Computed values

| Crystal | Space group | System | Theory | Mean interatomic distance between ruthenium and its 4 nearest neighbouring atoms [Å] | Mean interatomic distance between iron and its 4 nearest neighbouring atoms [Å] |
|---|---|---|---|---|---|
| La2FeRuGe2 | P21/m | superlattice, 2/2 stacking | r2SCAN | 2.509 | 2.428 |